DFT results

bare Ru(0001) versus β-Si3N4(0001) with 6.0 Si-H and 6.0 NH per nm², initial uptake of bis(ethylcyclopentadienyl)ruthenium with no inhibitor, 10 Pa precursor partial pressure by transition-state theory on optB88-vdW//r2SCAN+rVV10 (no better than guessing on published processes) (remark: r2SCAN+rVV10 missed its lab check on sticking probabilities; first steps on ideal surfaces, not a film's selectivity; this approach missed its lab check on selectivity; uptake on Ru(0001) may be too high) -> common logarithm of the uptake-rate ratio Ru(0001)/H-terminated Si3N4 at 150 °C 25.2, common logarithm of the uptake-rate ratio Ru(0001)/H-terminated Si3N4 at 250 °C 21.3, common logarithm of the uptake-rate ratio Ru(0001)/H-terminated Si3N4 at 350 °C 18.6
bare (110) face of tungsten, tetrakis(dimethylamido)hafnium adsorbed on a full inhibitor layer of FC6H4NH2 (bound by FC6H4NH2 → C6H5NF* + ½ H2; 2.7 per nm²), less one molecule per cell,, lateral cell area: 1.48 nm² by rev-vdW-DF2//r2SCAN+rVV10 (remark: not checked against measurements) -> molecular ΔE_ads (negative for binding) -0.88 eV
amorphous SiO2 with 4.1 OH/nm², reaction O-H* + Ta(NtBu)(NMe2)3 → O-Ta(NtBu)(NMe2)2* + HNMe2 (Ta(NtBu)(NMe2)3 = (tert-butylimido)tris(dimethylamido)tantalum) at a full inhibitor layer of (dimethylamino)trimethylsilane (bound by SiMe3(NMe2) + H* → SiC3H9* + C2H7N; 2.8 per nm²), 1.45 nm² supercell, gas pressure 10 Pa by transition-state theory on r2SCAN+rVV10 (remark: not checked against measurements; from a constrained structure, not a true saddle; one patch of a glass that a learned potential made; the slab has a lower form; with estimated vibrations) -> log₁₀ of the net reaction rate per surface site (s⁻¹) at 150 °C, side reactions ignored -20.6, log₁₀ of the net reaction rate per surface site (s⁻¹) at 250 °C, side reactions ignored -17.5, log₁₀ of the net reaction rate per surface site (s⁻¹) at 350 °C, side reactions ignored -15.3
amorphous Si3N4 with 4.3 NH2 and 4.3 NH per nm², reaction C2H2N3* + H2O → triazole + OH* at a full inhibitor layer of 1,2,4-triazole (bound by triazole + NH2* → C2H2N3* + NH3; 3.4 per nm²), 1.16 nm² cell, gas at 10 Pa by transition-state theory on ωB97M-V//r2SCAN+rVV10 (remark: r2SCAN+rVV10 missed its lab check on layers' densities and losses; a higher saddle may lie on the way; a lower path may exist; its edge-sharing tetrahedra may be unusually reactive; one patch of a glass that a learned potential made; the slab has a lower form) -> Arrhenius parameter Ea for the rate constant from the adsorbed state at 250 °C 2.37 eV, log10 of the forward rate constant from the adsorbed state (s⁻¹) at 250 °C -10.8, log10 of the backward rate constant (s⁻¹) at 250 °C -16.2, lg of the reactive collision probability at the surface at 250 °C -20.8
a-MoO3 with 4.1 OH/nm² (Mo native oxide model), reaction Ru(tmm)(CO)3 → Ru(tmm)(CO)2* + CO (Ru(tmm)(CO)3 = tricarbonyl(trimethylenemethane)ruthenium) at a full inhibitor layer of ethanol (bound by EtOH + OH* → C2H5O* + H2O; 3.4 per nm²), 1.46 nm² supercell, gas pressure 10 Pa by transition-state theory on rev-vdW-DF2//r2SCAN+rVV10 (remark: not checked against measurements; a structure isn't fully relaxed; from a constrained structure, not a true saddle; one patch of a glass that a learned potential made; with estimated vibrations) -> log₁₀ of the net reaction rate per surface site (s⁻¹) at 150 °C, side reactions ignored -15.0, log₁₀ of the net reaction rate per surface site (s⁻¹) at 250 °C, side reactions ignored -12.0, log₁₀ of the net reaction rate per surface site (s⁻¹) at 350 °C, side reactions ignored -10.0
pristine TiC(100), reaction [C4H9S]* + Hf(NMe2)4 → NMe2* + [C4H9S]Hf(NMe2)3 (Hf(NMe2)4 = tetrakis(dimethylamido)hafnium) at a full inhibitor layer of butanethiol (bound by BuSH → C4H9S* + H*; 2.5 per nm²), less one molecule per cell,, 1.21 nm² supercell, gas pressure 10 Pa by transition-state theory on r2SCAN+rVV10 (remark: not checked against measurements; the separated products may be too high; with estimated vibrations) -> −kB d ln k_des/d(1/T) of the gaseous product at 250 °C 1.81 eV, log10(A_des / s⁻¹) for the gaseous product at 250 °C 21.8, decadic logarithm of the rate constant for release of the gaseous product from the surface in s⁻¹ at 250 °C 4.4
TiN(111) slab with NH groups filling all the positions that would continue the N sublattice, tricarbonyl(2,3-dimethylbutadiene)ruthenium adsorbed, lateral cell area: 0.93 nm² by r2SCAN+rVV10 -> adsorption-induced dipole moment per cell, positive if its positive end points away from the surface -0.13 e Å, work-function shift on adsorption 0.25 eV, ZPE correction to the adsorption energy 0.02 eV, ΔS_ads (harmonic, 250 °C, 1 bar) -194 J/(mol K)
Si(100)-(2×1), with one NH2 and one H on each dimer, and every NH2 on the same side of the row, reaction N-H* + Hf(NMe2)4 → N-Hf(NMe2)3* + HNMe2 (Hf(NMe2)4 = tetrakis(dimethylamido)hafnium) at a full inhibitor layer of butanethiol (bound by BuSH + NH2* → C4H9S* + NH3; 3.4 per nm²), less one molecule per cell,, 1.18 nm² cell by HSE06-D3(BJ)//r2SCAN+rVV10 (remark: not checked against measurements) -> reaction energy with the products still adsorbed, referenced to the separated reactants -0.35 eV
Ru(0001) with a (2×2) overlayer of 0.25 ML O in hcp hollow sites, reaction [C2H6N]* + Ru(EtCp)2 → EtCp* + [C2H6N]Ru(EtCp) (Ru(EtCp)2 = bis(ethylcyclopentadienyl)ruthenium) at a full inhibitor layer of (dimethylamino)trimethylsilane (bound by SiMe3(NMe2) → SiC3H9* + C2H6N*; 1.1 per nm²), lateral cell area: 1.76 nm² by optB88-vdW//r2SCAN+rVV10 (remark: not checked against measurements; a lower path may exist; a structure isn't fully relaxed; from a constrained structure, not a true saddle) -> ETS relative to the separated reactants 2.22 eV, activation energy Ea referenced to the adsorbed state 3.38 eV
(-111) facet of monoclinic HfO2 bearing 2.3 terminal and 2.3 bridging hydroxyl (OH) groups per square nanometer, reaction O-H* + Ru(EtCp)2 → O-Ru(EtCp)* + EtCpH (Ru(EtCp)2 = bis(ethylcyclopentadienyl)ruthenium) at a full inhibitor layer of (dimethylamino)trimethylsilane (bound by SiMe3(NMe2) + H* → SiC3H9* + C2H7N; 3.1 per nm²), lateral cell area: 1.31 nm² by rev-vdW-DF2//r2SCAN+rVV10 (remark: not checked against measurements; crowded by its periodic images; from a constrained structure, not a true saddle) -> activation energy Ea referenced to the adsorbed state 6.34 eV
amorphous Al2O3 with 7.2 OH/nm², bis(acetylacetonato)dioxomolybdenum adsorbed on a full inhibitor layer of (dimethylamino)trimethylsilane (bound by SiMe3(NMe2) + H* → SiC3H9* + C2H7N; 2.7 per nm²), less one molecule per cell,, 1.11 nm² supercell, gas pressure 10 Pa by transition-state theory on optB88-vdW//r2SCAN+rVV10 (remark: not checked against measurements; crowded by its periodic images; one patch of a glass that a learned potential made; the slab has a lower form; with estimated vibrations) -> log10(θ) at adsorption-desorption equilibrium for the intact molecule, 250 °C, reactions ignored -0.1
bare (111) face of copper, reaction Ru(EtCp)(dmpd) → C14H19Ru* + H* (by C-H scission; Ru(EtCp)(dmpd) = (2,4-dimethylpentadienyl)(ethylcyclopentadienyl)ruthenium) at a full inhibitor layer of 3-hexyne (bound by hexyne → C6H9* + ½ H2; 2.7 per nm²), less one molecule per cell,, 1.48 nm² supercell, gas pressure 10 Pa by transition-state theory on optB88-vdW//r2SCAN+rVV10 (remark: not checked against measurements; an unconfirmed saddle; assumes that the H is carried off; the inhibitors move aside, over an unknown barrier; with estimated vibrations) -> log₁₀ of the net reaction rate per surface site (s⁻¹) at 150 °C, side reactions ignored -7.9, log₁₀ of the net reaction rate per surface site (s⁻¹) at 250 °C, side reactions ignored -6.6, log₁₀ of the net reaction rate per surface site (s⁻¹) at 350 °C, side reactions ignored -5.7
bare WC(0001), ending in W versus amorphous SiO2 with 4.1 OH per nm², initial uptake of tricarbonyl(trimethylenemethane)ruthenium with no inhibitor, 10 Pa precursor partial pressure by transition-state theory on optB88-vdW//r2SCAN+rVV10 (no better than guessing on published processes) (remark: r2SCAN+rVV10 missed its lab check on sticking probabilities; first steps on ideal surfaces, not a film's selectivity; one patch of a glass that a learned potential made; the reference surface relaxed to a lower form; the slab has a lower form; this approach missed its lab check on selectivity; uptake on WC(0001) may be too high) -> base-10 logarithm of the WC(0001)-to-SiO2 uptake rate ratio at 150 °C 4.6
Si0.5Ge0.5(100), with OH on each dimer's Si and H on its Ge, on alternate sides of the row, reaction Ru(EtCp)2 → Ru(EtCp)* + EtCp* (with further changes of bonds, opening one of the surface's Si-Ge bonds; Ru(EtCp)2 = bis(ethylcyclopentadienyl)ruthenium), 1.22 nm² cell by rev-vdW-DF2//r2SCAN+rVV10 (remark: r2SCAN+rVV10 missed its lab check on barriers; a higher saddle may lie on the way; one random arrangement of the alloy) -> activation energy Ea referenced to the adsorbed state 3.23 eV, ETS relative to the separated reactants 2.33 eV
bare (110) face of tantalum, reaction HfCl4 → HfCl3* + Cl* at a full inhibitor layer of aniline (bound by aniline → C6H6N* + ½ H2; 2.4 per nm²), less one molecule per cell,, 1.23 nm² supercell, gas pressure 10 Pa by transition-state theory on r2SCAN+rVV10 (remark: not checked against measurements; with estimated vibrations) -> Arrhenius parameter Ea for the rate constant from the adsorbed state at 250 °C 0.55 eV, log10 of the first-order pre-exponential factor for reaction of the adsorbed species in s⁻¹ at 250 °C 13.1, log10 of the forward rate constant from the adsorbed state (s⁻¹) at 250 °C 7.8, log10 of the backward rate constant (s⁻¹) at 250 °C 11.9, log10 of the forward turnover frequency in s⁻¹ at 250 °C, neglecting the reverse reaction 4.1
bare cubic TaN(100), distorted, reaction HfCp(NMe2)3 → C11H22HfN3* + H* (by C-H scission, on the surface's metal atoms; HfCp(NMe2)3 = (cyclopentadienyl)tris(dimethylamido)hafnium), 1.54 nm² cell by r2SCAN+rVV10 (remark: not checked against measurements; a structure isn't fully relaxed; the ideal slab's distortion is peculiar to this cell) -> reaction energy with the products still adsorbed, referenced to the separated reactants -4.40 eV